First-principles data

| formula | case | functional | remark | result |
|---|---|---|---|---|
| reaction Cu(hfac)2* → Cu(hfac)* + hfac* on Al-terminated θ-CuAl2(001) precovered with 21.9 Cu per nm² | 1.83 nm² cell, hfac: hexafluoroacetylacetonate | rev-vdW-DF2 | this method missed its lab check on clean surfaces' barriers; the surface itself rearranges; the layer rearranges into a lower form than its reference; it may split as it lands; counts from the reactant's rearranged layer; the layer is metastable; only an estimate, as no saddle converged | E<sub>a</sub> from the adsorbed reactant 0.46 eV |
| dissociation of Ir(acac)3* into Ir(acac)2* and acac* on Ir(211) with 2.2 preadsorbed B atoms per nm² | 1.82 nm² cell, acac: acetylacetonate | RPBE//rev-vdW-DF2 | DFT didn't follow the whole path | E<sub>a</sub> from the adsorbed reactant 1.12 eV; saddle-point energy with respect to the gaseous reactant 1.07 eV |
| Ru(dmpd)2* → Ru(CH<sub>3</sub>C(CH)CHC(CH<sub>2</sub>)CH<sub>3</sub>)(dmpd)* + H* on Ru(0001) with 7.5 CO nm⁻² preadsorbed | 1.59 nm² cell, dmpd: 2,4-dimethylpentadienyl | r²SCAN+rVV10//rev-vdW-DF2 | the same calculation in rev-vdW-DF2 missed its lab check on clean surfaces' barriers | E<sub>a</sub> from the adsorbed reactant 0.86 eV; coverage-induced shift of the transition-state energy from its clean-surface value, both relative to the gas phase 0.59 eV |
| CO* decomposition to C* and O* over iodine-covered Mo(110) (6.2 I adatoms per nm²) | 1.12 nm² cell | r²SCAN+rVV10//rev-vdW-DF2 | the same calculation in rev-vdW-DF2 missed its lab check on clean surfaces' barriers; the barrier may be too high, as the path starts above the reactants' lowest state | E<sub>a</sub> from the adsorbed reactant 1.24 eV; reverse reaction barrier with respect to separately adsorbed products 2.74 eV; coverage-induced shift of the transition-state energy from its clean-surface value, both relative to the gas phase 0.65 eV |